Computed values

With ωB97X-D3(BJ), we obtain for the product adduct in the gas-phase ligand-exchange reaction of HfHF3 with SiH4 to give HfH2F2 and SiH3F (singlet spin state) a Si-F bond distance (bond that forms during the reaction) of 1.66 angstrom and a Mayer bond order for the silicon–fluorine bond established in the course of the reaction of 0.85.
Calculations on the reactant complex of the gas-phase ligand exchange WH2(O)F2 + SiH4 → WH3(O)F + SiH3F (singlet) with ωB97X-D3(BJ) yield a Si-F bond distance (bond that forms during the reaction) of 3.02 angstrom and a Mayer bond order for the silicon–fluorine bond established in the course of the reaction of 0.00.